First-principles data

| Compound | Symmetry | System | Theory | Result |
|---|---|---|---|---|
| SrMgCoGa2 | P4/mmm | AFM stacking of FM (100) layers | DFT (r2SCAN) | net moment 0.00 μB per atom |
| Zr4TiTaN6 | Amm2 | (100) in-plane biaxial strain of +2%, no out-of-plane cell relaxation | PET-MAD-S 1.6 (machine-learned potential) | energy relative to the unstrained cell 16.98 meV/atom; mean in-plane stress, positive in tension 11.25 GPa |
| KCO2H | Cmcm | -2% (100) biaxial strain | DFT (r2SCAN) | mean electron mass 2.34 electron masses |
| C16H12N8Se2 | P-1 | at p = 3 GPa | SOGGA | hole mass (harmonic mean over directions) 2.533 m_e |
| TiCo5 | Cm | - | DFT (PBEsol) | calculated band gap 0.00 eV |
| K3AuS2 | R32 | - | DFT (r2SCAN) | hole mass (harmonic mean over directions) 2.371 m_e |
| C11H17NO3 | P1 | +1.5% uniaxial strain along [001] | HSE06+D3(BJ) | calculated smallest direct gap 5.679 eV |
| Ga7AlTe2Se6 | P3m1 | at 2 GPa | HSE06+D3 | volume 24.6 Å³ per atom |
| MnCu4Hg5 | P4/mmm | +1.2% (001) biaxial strain | MACE-MPA-0 (machine-learned potential) | volume 17.1 Å³ per atom |
| Mo2NiPt | Pmm2 | at p = 2 GPa | PBEsol+DMFT | largest lasting moment of a d shell in the paramagnet 0.130 μB; largest instantaneous moment of a d shell 1.762 μB; mass enhancement of the quasiparticles 1.237 |
| CdPd5Zn2 | P4/mmm | - | DFT (r2SCAN) | density of states within about 0.4 eV of the Fermi level 0.366 states/eV per atom; energy relative to the I4/mmm order -25.43 meV/atom |
| Na6PNbS8 | P-4m2 | - | hybrid DFT (HSE06) | volume 40.4 Å³ per atom |